The (010) surface of LaPt (Cmcm) (ending in La over Pt) was studied in r2SCAN, where its surface energy equals 0.83 J/m².
The (C_O–Y_Hf) defect complex in monoclinic hafnium(IV) oxide was studied in HSE06 (remark: shallow levels aren't counted), where its lowest stable charge equals -3 e.
The Sᵢ defect in KHfS₂F (P2₁/m, monoclinic) was studied in HSE06, where its transition level above valence band (+2/0) equals 0.50 eV and its transition level below conduction band (+2/0) equals 2.25 eV.
The O_S defect in zirconium disulphide (P6₃mc, hexagonal) (2a site (0, 0, 0.12), most favorable growth conditions for the defect) was studied in r²SCAN+rVV10 with HSE06 band edges, where its formation energy with Fermi level at valence band top (charge 0) equals 0.70 eV.
Within r²SCAN+U, the (131) facet of ScWO₄ (Cmmm, orthorhombic) (O termination above O and ScW, from the bulk band edges) is found to have an ionization energy of 5.31 eV.
A random solid solution of La₀.₁₂₅Sc₀.₈₇₅VO₄ (I4₁/amd, tetragonal) was studied in r2SCAN, where its formation energy equals -3.14 eV per atom.
The (Al_Hf–Mg_Hf) defect complex in hafnium zirconate (Pc, monoclinic) (chemically ordered alloy) was studied in PBE0, where its binding energy (positive if they attract) (Al_Hf(-1) + Mg_Hf(-2) → Al_Hf–Mg_Hf(-3)) equals -0.07 eV.
Ti migration by the interstitial mechanism in CdTe (F-43m) (zinc-blende, charge +2, unpaired electrons: 2) was studied in r2SCAN, where its migration barrier (in all three dimensions) equals 0.70 eV.
Within r2SCAN, the (Hf_Zr–Fᵢ) defect complex in monoclinic zirconium(IV) oxide (P2₁/c, monoclinic) (remark: Hf_Zr–F_i can rearrange into a lower defect; F_i can rearrange into a lower defect) is found to have a binding energy (positive if they attract) (Hf_Zr(0) + F_i(-1) → Hf_Zr–F_i(-1)) of 0.00 eV.
Within HSE06, K migration by the interstitial mechanism in SiC (F-43m) (3C, charge +1, unpaired electrons: 2) (remark: If the spin changes on the way, to 0 unpaired electrons, the barrier in r2SCAN could be as low as 1.42 eV; If the spin changes on the way, to 0 unpaired electrons, the barrier in HSE06 could be as low as 1.24 eV) is found to have a migration barrier (in all three dimensions) of 1.66 eV.
Within r2SCAN, the (110) surface of LaNi4Sn (Cmmm) (ending in half a plane of Ni over LaNi) is found to have a work function of 3.59 eV.
The (10-10) surface of ZnO (P63mc) (ending in half a plane of ZnO over ZnO) was studied in r2SCAN, where its surface energy equals 1.47 J/m².
The Cu_Be defect in wurtzite beryllium monoxide (P6₃mc, hexagonal) was studied in r²SCAN with HSE06 band edges, where its zero phonon line (electron capture at charge 0) equals 5.42 eV, its relaxation energy (electron capture at charge 0) equals 1.10 eV, its mean phonon energy (electron capture at charge 0) equals 108 meV, its lower bound on the Huang Rhys factor (electron capture at charge 0) equals 10.2, its classical barrier to nonradiative capture (electron capture at charge 0) equals 4.28 eV and its emission peak if radiative (electron capture at charge 0) equals 4.33 eV.
The Ge_As defect in K₂GeAs₂ (Ibam, orthorhombic) was studied in r²SCAN+rVV10 with HSE06 band edges, where its emission width at 300 K (hole capture at charge -1) equals 0.26 eV.
Within r2SCAN, the (101̄0) facet of Mn₅Ge₃ (P6₃/mcm, hexagonal) (Ge termination above Mn) is found to have a tensile surface stress averaged over directions of 0.8 N/m.
Within r2SCAN, the (0001) facet of Mo₂Ga₂C (P6₃/mmc, hexagonal) (Ga termination above Mo) is found to have a surface energy of 1.85 J/m².
Within r2SCAN, the (011) facet of BaCu₂Ge₂O₇ (Pnma, orthorhombic) (half a plane of O termination above half a plane of O and Ge) is found to have an empty surface states below conduction bottom of 0.64 eV and a tensile surface stress averaged over directions of 0.4 N/m.
Within r2SCAN, the (100) facet of TiSn₂O₄ (P4₂/mbc, tetragonal) (Sn (out of SnO₂) termination above 2 O (out of SnO₂) and Sn) is found to have a surface energy of 0.29 J/m².
La on Ca's site in Ba2CaWO6 (I4/m) was studied in r²SCAN with HSE06 band edges (remark: further charges may be stable), where its unpaired electrons (charge +1) equals 0.00 and its unpaired electrons (charge 0) equals 1.
The F_O defect in diyttrium tricarbonate (I2₁3, cubic) (12b (0.48, 0, 0.25)) was studied in DD-RSH-CAM (remark: further charges may be stable), where its transition level above valence band (+1/-1) equals 6.56 eV and its transition level below conduction band (+1/-1) equals 3.89 eV.
Within r2SCAN, the (10-10) surface of Sr3Cu2Zn2As4 (P-3m1) (ending in half a plane of Sr over CuZnAs2) is found to have a surface energy of 0.96 J/m².
The Snᵢ defect in 2H-stannic sulfide was studied in HSE06 (remark: further charges may be stable), where its emission width at 300 K (electron capture at charge +3) equals 0.29 eV.
Within r²SCAN with HSE06 band edges, the Hᵢ defect in Sr₃Ga₄O₉ (P1̄, triclinic) is found to have a transition level above valence band (+1/-1) of 3.65 eV and a transition level below conduction band (+1/-1) of 0.99 eV.
Within r2SCAN, the v_O× defect in LaY₇O₁₂ (C2/c, monoclinic) (Wyckoff position 8f (0.13, 0.36, 0.03), in the O-rich limit) is found to have a unrelaxed formation energy of 7.07 eV and a change of net moment of 0.0 μB.
The (1-10) surface of Gd3CuO6 (P-1) (ending in O over O and O) was studied in r2SCAN, where its filled surface states above valence top equals 0.13 eV and its tensile surface stress averaged over directions equals 1.4 N/m.
The (001) facet of Sc₃Cu₄Ge₄ (Immm, orthorhombic) (ScGe₂ termination above Sc) was studied in r2SCAN, where its work function equals 4.68 eV.
Within r2SCAN, a dilute Mg impurity in B2 ruthenium monoaluminide (Pm3̄m, cubic) (remark: it replaces Ru) is found to have a heat of solution at saturation of 0.62 eV and a change of volume of 5.6 Å³ per solute atom.
Within r²SCAN with HSE06 band edges, N on O's site in SrGa2Si2O8 (P21/c) (site 4e at 0.27 0.64 0.01, in the growth that favours it most) is found to have a formation energy with Fermi level at valence band top (charge +2) of 1.26 eV, a formation energy with Fermi level at valence band top (charge +1) of 1.84 eV, a formation energy with Fermi level at valence band top (charge 0) of 2.56 eV and a formation energy with Fermi level at valence band top (charge -1) of 5.65 eV.
Within r²SCAN+rVV10 with HSE06 band edges, Cl on Se's site in BiIn2Se4 (P4/nnc) (remark: further charges may be stable) is found to have a transition level above valence band (+1/-1) of 1.71 eV and a transition level below conduction band (+1/-1) of 0.58 eV.
Within r²SCAN with HSE06 band edges, the v_Rh defect in Ti₂Rh₂SbAs (Pm, monoclinic) (1a site (0.24, 0, 1.0), most favorable growth conditions for the defect) (remark: further charges may be stable) is found to have a formation energy with Fermi level at valence band top (charge +1) of 1.07 eV and a formation energy with Fermi level at valence band top (charge 0) of 2.21 eV.
The Hᵢ defect in rock salt lead monotelluride (in the growth limit that most favours this defect) was studied in r²SCAN+rVV10 with HSE06 band edges, where its formation energy with Fermi level in mid gap equals 1.82 eV.
Mg₅Ni₃O₈ (R3̄m, rhombohedral) was studied in r²SCAN+U, where its nearest neighbours (Mg–O) equals 2.09 Å and its nearest neighbours (Ni–O) equals 2.10 Å.